Calculated properties

CuAg3Ge4P4S4 (R3m) was studied in PET-MAD-S 1.6 (machine-learned potential), where its volume per atom equals 20.9 Å³/atom. Be2Cd3SSe4 (Imm2) was studied in r²SCAN, where its volume per atom equals 23.0 Å³/atom.